Calculations on BIN2Sr2 (space group P21/m) with DFT (r2SCAN) yield a stiffness coefficient c44 of 11.1 GPa, a stiffness coefficient c55 of 16.0 GPa, a stiffness coefficient c66 of 16.4 GPa, a stiffness coefficient c15 of 4.6 GPa, a stiffness coefficient c25 of 4.4 GPa and a stiffness coefficient c35 of 3.0 GPa.
With DFT (r2SCAN), we obtain for B2CrHf (space group Amm2) a stiffness coefficient c44 of 185 GPa, a stiffness coefficient c55 of 188 GPa and a stiffness coefficient c66 of 216 GPa.
With DFT (r2SCAN), we obtain for O8Rh3Sr2 (space group C2/m) a stiffness coefficient c11 of 166 GPa, a stiffness coefficient c12 of 74.2 GPa, a stiffness coefficient c13 of 93.1 GPa, a stiffness coefficient c22 of 221 GPa, a stiffness coefficient c23 of 114 GPa and a stiffness coefficient c33 of 217 GPa.
With r2SCAN+U+rVV10, we obtain for Cl5K2MoO (space group Pnma) a stiffness coefficient c11 of 32.1 GPa, a stiffness coefficient c12 of 14.6 GPa, a stiffness coefficient c13 of 8.8 GPa, a stiffness coefficient c22 of 34.0 GPa, a stiffness coefficient c23 of 15.5 GPa and a stiffness coefficient c33 of 27.4 GPa.
With r2SCAN+rVV10, we obtain for AlLa6Sb2 (space group P-62m) a stiffness coefficient c11 of 81.3 GPa, a stiffness coefficient c12 of 37.8 GPa, a stiffness coefficient c13 of 30.4 GPa, a stiffness coefficient c33 of 69.9 GPa and a stiffness coefficient c44 of 29.1 GPa.
Calculations on ZrRu3C (space group Pm-3m) with DFT (r2SCAN) yield a stiffness coefficient c11 of 542 GPa, a stiffness coefficient c12 of 144 GPa and a stiffness coefficient c44 of 149 GPa.
With r2SCAN+rVV10, we obtain for As5La8Si (space group I-4) a stiffness coefficient c16 of 0.6 GPa.
With DFT (r2SCAN), we obtain for Ni2ScZn (space group Fm-3m) a stiffness coefficient c11 of 149 GPa, a stiffness coefficient c12 of 133 GPa and a stiffness coefficient c44 of 73.0 GPa.
Calculations on In4LaRh (space group Cmcm) with DFT (r2SCAN) yield a stiffness coefficient c11 of 128 GPa, a stiffness coefficient c12 of 40.9 GPa, a stiffness coefficient c13 of 66.8 GPa, a stiffness coefficient c22 of 125 GPa, a stiffness coefficient c23 of 56.2 GPa and a stiffness coefficient c33 of 100 GPa.
With DFT (r2SCAN), we obtain for potarite (PdHg) (space group P4/mmm) a stiffness coefficient c11 of 178 GPa, a stiffness coefficient c12 of 94.6 GPa, a stiffness coefficient c13 of 117 GPa, a stiffness coefficient c33 of 160 GPa, a stiffness coefficient c44 of 50.7 GPa and a stiffness coefficient c66 of 29.8 GPa.
Calculations on Ni2O4Ti (space group Fd-3m) with r2SCAN+U yield a stiffness coefficient c11 of 281 GPa, a stiffness coefficient c12 of 153 GPa and a stiffness coefficient c44 of 82.8 GPa.
Calculations on GaV5 (space group Cmmm) with DFT (r2SCAN) yield a stiffness coefficient c44 of 77.7 GPa, a stiffness coefficient c55 of 97.8 GPa and a stiffness coefficient c66 of 65.2 GPa.
With DFT (r2SCAN), we obtain for AgSe2Tm (space group P212121) a stiffness coefficient c44 of 29.5 GPa, a stiffness coefficient c55 of 29.8 GPa and a stiffness coefficient c66 of 23.5 GPa.
Calculations on Br5KPb2 (space group I4/mcm) with r2SCAN+rVV10 yield a stiffness coefficient c11 of 42.5 GPa, a stiffness coefficient c12 of 20.9 GPa, a stiffness coefficient c13 of 12.9 GPa, a stiffness coefficient c33 of 26.9 GPa, a stiffness coefficient c44 of 10.9 GPa and a stiffness coefficient c66 of 18.8 GPa.
With DFT (r2SCAN), we obtain for A15 HgZr3 a stiffness coefficient c11 of 221 GPa, a stiffness coefficient c12 of 54.6 GPa and a stiffness coefficient c44 of 52.8 GPa.
With DFT (r2SCAN), we obtain for AuCoLa4 (space group C2/c) (remark: elastically unstable) a stiffness coefficient c46 of 6.9 GPa.
Calculations on Ag4Al2Mg (space group R-3m) with DFT (r2SCAN) yield a stiffness coefficient c11 of 156 GPa, a stiffness coefficient c12 of 66.4 GPa, a stiffness coefficient c13 of 55.8 GPa, a stiffness coefficient c33 of 73.7 GPa, a stiffness coefficient c44 of 17.5 GPa and a stiffness coefficient c14 of 6.1 GPa.
Calculations on Ho5S7 (space group C2/m) with DFT (r2SCAN) yield a stiffness coefficient c44 of 28.2 GPa, a stiffness coefficient c55 of 43.3 GPa, a stiffness coefficient c66 of 61.5 GPa, a stiffness coefficient c15 of -6.7 GPa, a stiffness coefficient c25 of -2.3 GPa and a stiffness coefficient c35 of 1.2 GPa.
Calculations on Rh3Sn5Y2 (space group Cmc21) with DFT (r2SCAN) yield a stiffness coefficient c44 of 38.3 GPa, a stiffness coefficient c55 of 54.4 GPa and a stiffness coefficient c66 of 47.4 GPa.
Calculations on Ca4Cu3Zn2P5 (space group P63/mmc) with DFT (r2SCAN) yield a stiffness coefficient c11 of 187 GPa, a stiffness coefficient c12 of 45.9 GPa, a stiffness coefficient c13 of 35.5 GPa, a stiffness coefficient c33 of 118 GPa and a stiffness coefficient c44 of 43.4 GPa.
Calculations on Br4CsNbS (space group C2) with r2SCAN+rVV10 yield a stiffness coefficient c11 of 24.5 GPa, a stiffness coefficient c12 of 8.6 GPa, a stiffness coefficient c13 of 7.0 GPa, a stiffness coefficient c22 of 17.0 GPa, a stiffness coefficient c23 of 11.7 GPa and a stiffness coefficient c33 of 29.7 GPa.
With DFT (r2SCAN), we obtain for Nb5Ta6Ti (space group Immm) a stiffness coefficient c44 of 48.5 GPa, a stiffness coefficient c55 of 45.5 GPa and a stiffness coefficient c66 of 55.6 GPa.
Calculations on Ge3MoV12 (space group Pmmm) with DFT (r2SCAN) yield a stiffness coefficient c11 of 316 GPa, a stiffness coefficient c12 of 131 GPa, a stiffness coefficient c13 of 143 GPa, a stiffness coefficient c22 of 329 GPa, a stiffness coefficient c23 of 140 GPa and a stiffness coefficient c33 of 320 GPa.
With DFT (r2SCAN), we obtain for GeRu6V5 (space group P2/m) a stiffness coefficient c44 of 126 GPa, a stiffness coefficient c55 of 85.3 GPa, a stiffness coefficient c66 of 115 GPa, a stiffness coefficient c15 of -25.8 GPa, a stiffness coefficient c25 of 43.7 GPa and a stiffness coefficient c35 of -19.1 GPa.